First-principles data

Formula, Symmetry, System, Theory, Remark, Result
Sn3PtS6Se2, P3m1, -, HLE17, -, directionally averaged hole effective mass (harmonic mean) 1.918 m0
ZnGeIn2O5, P3m1, -, DFT-LDA, doubtful, directionally averaged hole effective mass (harmonic mean) 1.514 m0
Sc3GaAl2N6, Cm, +0.8% uniaxial strain along [001], r²SCAN, -, "directionally averaged hole effective mass (harmonic mean) 0.636 m0; strain-induced change in total energy 0.565 meV per atom; uniaxial stress (+ tensile, − compressive) 2.068 GPa"
LiAgTlAlS4, I-4, -, WC, doubtful, directionally averaged hole effective mass (harmonic mean) 1.404 m0
ordered Cd0.5Mg0.5Se, P3m1, -, PBEsol+D3(BJ), -, directionally averaged hole effective mass (harmonic mean) 0.417 m0
RhSi4O10, P4/ncc, -, r2SCAN+D3(BJ), -, directionally averaged hole effective mass (harmonic mean) 2.866 m0; maximum atom-resolved spin moment 1.558 Bohr magnetons
C9H4ClN3S2, P21/c, -, mTASK, -, directionally averaged hole effective mass (harmonic mean) 4.070 m0
Al2TeO6, P-31m, -, HLE16, -, directionally averaged hole effective mass (harmonic mean) 1.070 m0
CaSnO3, P4/mbm, on the lattice of CaZrO3, GGA-PBEsol, -, directionally averaged hole effective mass (harmonic mean) 1.013 m0; median optical transition energy E_med 7.621 eV
CdSiO3, P21/c, +2% uniaxial strain along [010], PBEsol+D3, doubtful, directionally averaged hole effective mass (harmonic mean) 2.931 m0
Sr2HFBr2, P-4m2, -, MVS, -, directionally averaged hole effective mass (harmonic mean) 1.446 m0
SrWF6, C2/m, -, r²SCAN, doubtful: it relaxed to a cell whose proportions differ from the given one's by over 8%, directionally averaged hole effective mass (harmonic mean) 6.664 m0; energy relative to the P312 phase -46.83 meV per atom